Task: estimate the rev-vdW-DF2 result for Mo2Te3S (Cm).
Answer: volume per atom 24 Å^3/atom

Q: What does SCAN give for the (11-20) surface plane of Ge4SSnTe4 (R3m) (film thickness 8.4 Å)?
A: The E_vac − E_CBM is 4.1 eV.